Computed values

At the vdW-DF2 level, WF6/β-Mo2N(001) (clean surface) (coverage 0.69 per nm², intact) (remark: the surface is metastable, as it has a lower form) shows a shortest bond from adsorbate W to surface Mo of 2.71 Å.